Simulation summary

Calculations on thermal CpCo(CO)2/O₂/CH₃OH ALD of Co on Co(0001) (doses: 10 Pa for 2 s then 100 Pa for 10 s then 100 Pa for 10 s, with 5 s purges) with a mean-field microkinetic model on rev-vdW-DF2 (worse than guessing on published processes) (remark: this model missed its lab check; may miss an oxide, with no Hubbard U; the model has no sink for the precursor's carbon, so any that stays limits growth; saturation is unsure, as dense layers rebuild the surface; no growth of Co, with solid Co3O4 favoured; that may be false, as this functional puts deposition too far uphill) yield a net Co growth per cycle (100 °C) of 0.00 atoms/nm². Calculations on thermal-mode ALD of CoSi₂, step 1 Co₂(CO)₈, step 2 Si₂Cl₆, step 3 H₂, on the CoSi₂(110) growth surface with both Co and Si in the terminating layer (doses: 10 Pa for 2 s then 100 Pa for 10 s then 100 Pa for 10 s, with 5 s purges) with a mean-field microkinetic model on RPBE//rev-vdW-DF2 (worse than guessing on published processes) (remark: this model missed its lab check; growth from the precursor alone may be false; the model has no sink for the precursor's carbon, so any that stays limits growth; unlimited, CVD-like growth from an endless supply of gas, off the film's composition) yield a net Co growth per cycle (400 °C) of 1.1 atoms/nm² and a net Si growth per cycle (400 °C) of 0.00 atoms/nm². Calculations on thermal ALD of CoSi on Co/Si-terminated CoSi(100) from CoCp2, then SiH3Cl (doses: 10 Pa for 2 s then 100 Pa for 10 s, with 5 s purges) with a mean-field microkinetic model on r²SCAN+rVV10//rev-vdW-DF2 (worse than guessing on published processes) (remark: this model missed its lab check; growth from the precursor alone may be false; the model has no sink for the precursor's carbon, so any that stays limits growth; some by-products' volatility is assumed; the slab's lower magnetic state isn't used; no growth of CoSi, with solid SiC favoured; that may be false, as this functional puts deposition too far uphill) yield a net Co growth per cycle (200 °C) of 0.00 atoms/nm², a net Si growth per cycle (200 °C) of 0.00 atoms/nm², a net Co growth per cycle (300 °C) of 0.00 atoms/nm², a net Si growth per cycle (300 °C) of 0.00 atoms/nm², a net Co growth per cycle (400 °C) of 0.00 atoms/nm² and a net Si growth per cycle (400 °C) of 0.00 atoms/nm².